compound & space group & system & method & remark & result & measured \\
\hline
Co₃CdS₄ & P4̄3m & - & hybrid DFT (HSE06) & - & calculated E_gap 2.72 eV & - \\
cubic Mg₂Si & - & - & r2SCAN+rVV10 & - & crystal density 2.01 g/cm^3; formation energy ΔE_cp relative to the most competing phases -78 meV/atom; atomization energy per atom 3.02 eV per atom & density 1.94 g/cm³ (cubic, 298 K) \\
As₂TeS₂ & P2₁/c & - & r2SCAN+rVV10 & - & crystal density 4.38 g/cm^3; formation energy ΔE_cp relative to the most competing phases 9 meV/atom; atomization energy per atom 3.08 eV per atom & - \\
Mg₃O₂ & P3̄m1 & - & DFT (r2SCAN) & - & formation energy from the elements -2.35 eV per atom & - \\
InRhRuSb₄ & Cc & - & r2SCAN+rVV10 & - & magnetic moment per atom 0.00 μB per atom & - \\
Ni9N & I4/mmm & - & DFT (r2SCAN) & the magnetic order is undecided & largest local moment 0.81 μ_B; μ_0M_s 0.00 T; magnitude of the spin polarisation of the Fermi-level density of states 0.00 %; E(lowest non-FM order) − E(FM) -2 meV per magnetic atom & - \\
TaMg₄N₄ & P2₁/c & - & DFT (r2SCAN) & - & magnetic moment per atom 0.00 μB per atom & - \\
VBaSe₄ & Pna2₁ & - & DFT (r2SCAN) & - & formation energy from the elements -1.24 eV per atom & - \\
wurtzite GeSi & P63mc & - & r2SCAN+rVV10 & - & calculated E_gap 0.61 eV & Si0.5Ge0.5 (alloy, amorphous): optical gap 1.43 eV (film, hydrogenated a-Si,Ge:H, about 50 at.% Ge, magnetron sputtered, Tauc plot) \\
CuGe₂Sb₂ & Pm & - & r2SCAN+rVV10 & - & magnetic moment per atom 0.00 μB per atom & - \\
MnYTe₃ & P4/nmm & - & r2SCAN+rVV10 & - & V/N 28.6 Å³ per atom & - \\
WBa₂S₅ & I4mm & - & DFT (r2SCAN) & - & crystal density 4.64 g/cm^3; formation energy ΔE_cp relative to the most competing phases 44 meV/atom; atomization energy per atom 4.88 eV per atom & - \\
Mo₅Si₆O₂₇ & P1̄ & - & r2SCAN+rVV10 & - & formation energy from the elements -2.50 eV per atom & - \\
CuNiP & P6̄2m & - & DFT (r2SCAN) & - & calculated E_gap 0.00 eV & - \\
Ca2Ga(CN2)2N & P21 & - & DFT (r2SCAN) & - & crystal density 3.08 g/cm^3; formation energy ΔE_cp relative to the most competing phases 115 meV/atom; atomization energy per atom 5.45 eV per atom & - \\
KSbTe₂ & R3̄m & - & r2SCAN+rVV10 & - & shear modulus 18 GPa; E-modulus 46 GPa & - \\
BiSc2AlTe5 & Pm & - & r2SCAN+rVV10 & - & crystal density 5.65 g/cm^3; formation energy ΔE_cp relative to the most competing phases 32 meV/atom; atomization energy per atom 3.98 eV per atom; DOS at E_F 0.05 per eV per atom & - \\
ThSeS & Pnma & - & DFT (r2SCAN) & - & shear modulus 42 GPa; E-modulus 111 GPa & - \\
Ca3InSbTe3 & Pm-3m & - & r2SCAN+rVV10 & - & formation energy from the elements -1.23 eV per atom & - \\
FeIn2Se3S & R-3m & - & r2SCAN+rVV10 & - & formation energy from the elements -0.59 eV per atom & - \\
Ti4Co6Rh2In3Ge & R-3m & - & DFT (r2SCAN) & - & V/N 14.3 Å³ per atom & - \\
Fe₆Ta₂C & I4/mmm & (101) facet & DFT (r2SCAN) & - & E_surf 2.73 J m-2 & - \\
Al₄Cu₂Fe₃Mg & P4/mmm & - & rev-vdW-DF2 & the magnetic order is undecided & magnetic moment per atom 0.14 μB per atom & - \\
YBiSnO6 & P321 & - & PET-MAD, harmonic, on a structure that the potential relaxed and DFT didn't & - & minimum optical mode frequency at Γ from a machine-learning force field (MLFF, imaginary modes negative) 89 1/cm; MLIP highest zone-center phonon frequency without the non-analytical correction 676 1/cm; lowest cell-doubling zone-boundary phonon frequency (MLIP, imaginary modes shown as negative) 56 1/cm; largest imaginary phonon frequency from a machine-learning potential (given as negative, 0 if none) 0 1/cm; highest phonon wavenumber calculated with a machine-learning force field 695 1/cm; first moment of the normalised phonon DOS from a machine-learned potential 344 1/cm & - \\
NbTlCs₂Se₄ & P2₁2₁2₁ & - & HSEsol & - & formation energy from the elements -1.07 eV per atom & - \\
FeCs₃I₃Br₂F & Pc & - & r2SCAN+U & - & largest local moment 3.68 μ_B; μ_0M_s 0.00 T; E(lowest non-FM order) − E(FM) -5 meV per magnetic atom & - \\
Tl₂Ge₂S₅ & C2/c & - & DFT (r2SCAN) & - & electronic part of the relative permittivity at the r²SCAN level 5.59 & - \\
SrTi3Ag5 & Pmma & - & DFT (r2SCAN) & - & formation energy from the elements -0.10 eV per atom & - \\
ThMnN₃ & Pm3̄m & - & DFT (r2SCAN) & the magnetic order is undecided & magnetic moment per atom 0.00 μB per atom & - \\
Co₃B₂ & Pnnm & - & DFT (PBEsol) & - & V/N 8.2 Å³ per atom & - \\
GaThSi & I4₁md & compare: mixture & DFT (PBEsol) & - & GGA-PBEsol atomic volume 20.81 Å³ per atom; formation energy calculated with the PBEsol functional -0.638 eV per atom & - \\
HfAsN₃ & Pmn2₁ & - & DFT (r2SCAN) & - & magnetic moment per atom 0.00 μB per atom & - \\